Task: estimate the r2SCAN result for a pair of substitutional copper (replacing ruthenium) and interstitial nitrogen atoms in Ru (space group P6₃/mmc, No. 194) (cell with 96 lattice sites, defect–defect distance 2.02 Å, 2 bridging host atoms, N 5-fold coordinated to Ru).
Answer: closest N-Ru contact 2.00 angstrom